Simulation summary

At the r²SCAN level, the (010) surface of V2TiMoO8 [Immm] (9.8 Å film) shows a work function Φ of 5.10 eV.
At the HSE06 level, a slab model of the (11-20) surface of Ba2MgAu6Al (thickness t ≈ 10 Å (ordered-cell indices), Ag substitution at the outermost Au sites) shows a work function Φ of 3.67 eV.
According to r²SCAN, PtAu4Ag4(0 0 1) [#139] (8.2 Å thin film) has a work function Φ of 4.70 eV.
According to r²SCAN, the (11-20) surface of TiPtGa [P63/mmc] (8.7 Å film) has a work function Φ of 4.84 eV.
At the PBEsol level, a slab model of the (110) surface of Co5Pt4 (≈11-Å-thick layer, film plane {100} in the underlying cubic frame, outermost Co exchanged for Fe) shows a work function Φ of 5.20 eV.
At the PBEsol level, the (11-20) surface of KIrS2 [R-3m] (3.7 Å film) shows a work function Φ of 3.40 eV.
At the r²SCAN level, Pd8SbTe2(1 0 0) [#12] (21.4 Å thin film) shows a work function Φ of 4.57 eV.
According to PBEsol, the (10-10) surface of Ti3TaIn2 [P-3m1] (12.1 Å film) has a work function Φ of 4.01 eV.
At the PBEsol level, Ti2MoAl3(1 0 0) [#65] (4.1 Å thin film) shows a work function Φ of 4.34 eV.
According to HSE06, TaWCr2(1 1 0) [#225] (6.4 Å thin film) has a work function Φ of 4.89 eV.
According to r2SCAN+SOC, Ti4IrCu(1 1 0) [#123] (8.5 Å thin film) has a work function Φ of 4.09 eV.
According to LDA, the (010) surface of CaIr2B2 [Fddd] (4.6 Å film) has a work function Φ of 4.57 eV.
At the r2SCAN+SOC level, the (100) surface of LaSc2Ga2 [I4/mmm] (4.4 Å film) shows a work function Φ of 2.79 eV.
According to HISS, Cl-site S in a sheet of RuTlOCl4 (1 of 16 replaced) (remark: doubtful) has a work function Φ of 7.32 eV.
At the BEEF-vdW level, the (001) surface of LaAlGe2 [Cmcm] (9.4 Å film) shows a work function Φ of 3.80 eV.
At the r²SCAN level, the (11-20) surface of PdSn [P63/mmc] (4.1 Å film) shows a work function Φ of 4.70 eV.
At the r²SCAN level, the (100) surface of MgAg3ZnGa [P21/m] (22.2 Å film) shows a work function Φ of 4.14 eV.
At the PBEsol level, Rh5Si3(0 1 0) [#55] (10.1 Å thin film) shows a work function Φ of 4.37 eV.
At the LDA level, Ti6Ni2N(1 0 0) [#12] (15.1 Å thin film) shows a work function Φ of 4.56 eV.
According to N12, a slab model of the (100) surface of LaRhSb2 (ca. 13 Å thick, in the ordered crystal's own setting) has a work function Φ of 3.28 eV.
According to HSE06, the (110) surface of BaSr2Zn [P4/mmm] (11.2 Å film) has a work function Φ of 2.51 eV.
At the HSE06 level, Ag3Zn4Al4(1 0 0) [#2] (14.1 Å thin film) shows a work function Φ of 4.32 eV.
According to BLYP, Mg3WN3(0 0 1) [#63] (11.1 Å thin film) has a work function Φ of 3.04 eV.
According to HISS, Sc3RhAl3Sn2(10-10) [#189] (6.0 Å thin film) has a work function Φ of 4.01 eV.
According to HSEsol, the (10-10) surface of AuSn2Sb [R-3m] (7.3 Å film) has a work function Φ of 4.40 eV.
At the optB88-vdW level, a slab model of the (100) surface of Sc2Pt2Ga (thickness t ≈ 8 Å (ordered-cell indices), In substitution at the outermost Ga sites) shows a work function Φ of 4.59 eV.
According to r²SCAN, hcp hafnium metal(0001) [#194] (12.5 Å thin film) has a work function Φ of 4.52 eV. As measured, Hf (P63/mmc) has a work function of 3.65 eV (polycrystal, preferred literature value).
At the LDA level, a slab model of the (100) surface of BaPdSn3 (≈10 Å thick, Pd → Au substitution at the outermost Pd sites) shows a work function Φ of 3.92 eV.
According to vdW-DF3-opt2, a slab model of the (010) surface of MgTiAu4 (~9 Å slab cut parallel to the {001} planes of the tetragonal parent structure) has a work function Φ of 5.24 eV.
According to r²SCAN, a (100) film of ZrRh2 (about 11 Å thick, with As for the outermost Rh) has a work function Φ of 3.99 eV.
According to LDA, Sc2ZrCoCu2Al3(0 1 0) [#38] (17.0 Å thin film) has a work function Φ of 3.52 eV.
At the BEEF-vdW level, Ni2AuAgSn4(0 1 0) [#12] (10.2 Å thin film) shows a work function Φ of 4.64 eV.